Simulation summary

Compound & System & Theory & Remark & Atoms-in-molecules (AIM) charge on O in the ground state [e] & q$_{Bader}$(O) with the core hole (hole charge included) [e] & Bader electron gain ΔN of the adsorbate in response to core ionization (overestimates the transferred charge) \\
\hline
amorphous HfO$_{2}$ bearing 6.7 OH groups per square nanometer & O atom (bonded to S, and to Hf of the surface) of intact adsorbed SOCl2, coverage 0.84 × 10¹⁴ cm⁻² & r²SCAN on r²SCAN+rVV10 geometries & one small patch, and a learned potential made the glass; at best metastable, as a reacted form is lower & -1.22 & -0.74 & 0.29 \\